Simulation summary

* YSc2AlN4 (space group C2/m): PET-OMAD-S (machine-learned potential) bulk modulus 189 GPa
* ZnCd2MgS4 (space group P3m1): DFT (PBEsol) bulk modulus 63 GPa
* AlGa3SrBa (space group P3m1): PET-OMAD-S (machine-learned potential) bulk modulus 39 GPa
* Rh3Hf3Si2Ge (space group P-6): MACE-MPA-0 (machine-learned potential) bulk modulus 190 GPa
* Zn4TeSSe2 (space group Cm): Stillinger-Weber (force field) bulk modulus 79 GPa
* In2Ag2TeSe3 (space group Fmm2): DFT (PBEsol) bulk modulus 51 GPa
* Ga3AsP2O12 (space group C2): SevenNet-0+D3(BJ) (machine-learned potential) bulk modulus 38 GPa
* Sn3GeTe4 (space group Pm-3m): PET-MAD-S 1.6 (machine-learned potential) bulk modulus 39 GPa
* ZrTiNTe2 (space group R3m): PBE+D3(BJ) bulk modulus 63 GPa
* YNbN2S (space group P-6m2): PET-OMat-S (machine-learned potential) bulk modulus 152 GPa
* GaAl3O6 (space group Cm): PET-OMAD-S (machine-learned potential) bulk modulus 179 GPa
* Ni3Ge2 (space group P-6m2): PET-OMat-S (machine-learned potential) bulk modulus 158 GPa